Q: What does PBEsol give for the (001) face of MnP-type platinum silicide (5.9 Å slab)?
A: The DOS near E$_{F}$ (about ±0.2 eV) is 0.524 states/eV per atom.

Task: estimate the PBEsol result for the (10$\bar{1}$0) face of TaN (tantalum nitride) (#194) (5.0 Å slab).
Answer: DOS near E$_{F}$ (about ±0.2 eV) 0.541 states/eV per atom

Task: estimate the r2SCAN result for the (110) face of RuNiAl$_{2}$ (#123) (10.5 Å slab).
Answer: DOS near E$_{F}$ (about ±0.2 eV) 0.450 states/eV per atom

Task: estimate the r2SCAN result for the (110) face of Ti$_{2}$Ag (#139) (4.0 Å slab).
Answer: DOS near E$_{F}$ (about ±0.2 eV) 1.533 states/eV per atom

Task: estimate the PBE result for In$_{2}$GaSb$_{3}$ (#156) (remark: doubtful).
Answer: DOS near E$_{F}$ (about ±0.2 eV) 0.022 states/eV per atom

Q: What does PBE give for the (0001) face of hexagonal niobium disilicide (11.0 Å slab)?
A: The DOS near E$_{F}$ (about ±0.2 eV) is 0.794 states/eV per atom.

Q: What does PBEsol give for the (10$\bar{1}$0) face of hexagonal Laves phase HfCr$_{2}$ (8.6 Å slab)?
A: The DOS near E$_{F}$ (about ±0.2 eV) is 1.194 states/eV per atom.

Task: estimate the PBEsol result for the (001) face of pyrite-type platinum dibismuthide (#205) (13.4 Å slab).
Answer: DOS near E$_{F}$ (about ±0.2 eV) 0.392 states/eV per atom

Task: estimate the PBEsol result for the (110) face of fcc platinum (20.8 Å slab).
Answer: DOS near E$_{F}$ (about ±0.2 eV) 1.784 states/eV per atom

Q: What does PBE give for the (001) face of TiTe$_{2}$ (titanium ditelluride) (#227) (8.1 Å slab) (remark: doubtful)?
A: The DOS near E$_{F}$ (about ±0.2 eV) is 0.280 states/eV per atom.

Q: What does PBE give for RhCo$_{2}$ (#164)?
A: The DOS near E$_{F}$ (about ±0.2 eV) is 1.237 states/eV per atom, the average band velocity magnitude at E$_{F}$ is 3.168 10⁵ m/s, the DOS spin polarization near E$_{F}$ is -46.65 % and the largest local spin magnetic moment μ$_{spin}$ is 1.862 μ_B.

Q: What does PBE give for the (100) surface of HfZrGe2 (Pmmn) (7.9 Å film)?
A: The DOS near E$_{F}$ (about ±0.2 eV) is 0.528 states/eV per atom.

Task: estimate the LDA result for the (100) face of Ti$_{2}$Mo$_{3}$ (#12) (19.0 Å slab).
Answer: DOS near E$_{F}$ (about ±0.2 eV) 1.080 states/eV per atom

Q: What does LDA give for the (001) face of PtCu$_{2}$ (#139) (14.7 Å slab)?
A: The DOS near E$_{F}$ (about ±0.2 eV) is 0.405 states/eV per atom.

Q: What does r2SCAN give for a (010) film of PdIn2 (about 7 Å thick ({100} on the underlying tetragonal axes), with Au for the outermost In) (remark: doubtful)?
A: The DOS near E$_{F}$ (about ±0.2 eV) is 0.417 states/eV per atom.

Q: What does PBE give for RhPd2 (C2/m)?
A: The DOS near E$_{F}$ (about ±0.2 eV) is 2.052 states/eV per atom.